- amorphous 10:1:1 indium-gallium-zinc oxide, O atom (bonded to 2 In and 1 Ga at 1.82 to 2.16 Å), melt-quench model no. 5, without defects: DFT (r2SCAN) (remark: such values missed their lab check; a learned potential made the glass) C_Q (e²qQ/h) of ¹⁷O 5.14 MHz, asymmetry parameter η of the electric field gradient tensor 0.28
- amorphous In-Zn oxide (In:Zn = 1:1), O atom (neighbours In at 2.12 Å (which has 5 O), In at 2.14 Å (5 O), Zn at 2.15 Å (4 O), In at 2.19 Å (5 O); 2.6 Å from the defect) at an O vacancy with one H 3.6 Å away (charge -1; as H on metal; the missing O was bonded to 1 In and 3 Zn; the metals nearest to the vacant site are In at 2.0 Å, Zn at 2.1 Å, In at 2.4 Å, In at 2.6 Å and Zn at 3.1 Å): DFT (r2SCAN) (remark: such values missed their lab check; a learned potential made the glass; it may ionize in a larger cell; metals trap two of the electrons, and in HSE06 such forms are almost never as stable as charge +1) C_Q (e²qQ/h) of ¹⁷O 2.87 MHz, asymmetry parameter η of the electric field gradient tensor 0.89